Calculations on N4 Si1 Zr2 (I-42d) with HSE06@PBE yield a calculated band gap of 2.60 eV.
With DFT (PBEsol), we obtain for Si1 Sn1 (I-4m2) (at a pressure of 6 GPa) a volume of 19.6 Å³/atom.
With PET-MAD-S 1.6+D3(BJ) (machine-learned potential), we obtain for Mg2 S5 Zn3 (R3m) (-3% biaxial strain parallel to (0001)) a volume of 19.6 Å³/atom.
Calculations on Hf1 Si4 Ti3 (Pm) (+2% biaxial strain parallel to (001)) with optB86b-vdW yield a density of states within about 0.2 eV of the Fermi level of 0.312 states/eV per atom.
Calculations on Ge2SiN4 (Cc) (-1.5% biaxial strain in the (001) plane) with PBE0@PBE yield a calculated band gap of 5.06 eV.
Calculations on Co3 Fe4 Ni1 (Im-3m) with RPBE yield a magnetic moment of 2.14 μB/atom.
With DFT (PBE), we obtain for YSc2AlN4 (I4/mmm) a volume of 11.8 Å³/atom.
Calculations on O4 Ti1 Zr1 (P-4m2) (at a pressure of 4 GPa) with DFT (PBEsol) yield a volume of 10.2 Å³/atom.
Calculations on B20 CoGe (P213) with DFT (PBEsol) yield a volume of 11.9 Å³/atom.
Calculations on Bi1 Ga1 N3 Y1 (P3m1) with DFT (PBE) yield an electron effective mass of 0.15 m_e.
Calculations on a sheet of gallium monotelluride (GaTe) (same cell size and shape as GaSe) with DFT-LDA (remark: doubtful) yield a hole mass (harmonic mean over directions) of 0.168 m_e.
Calculations on Ge1 Ru4 Si3 (R3) with r2SCAN meta-GGA (remark: doubtful: the gap is so narrow that the bands may be inverted) yield a hole mass (harmonic mean over directions) of 1.301 m_e.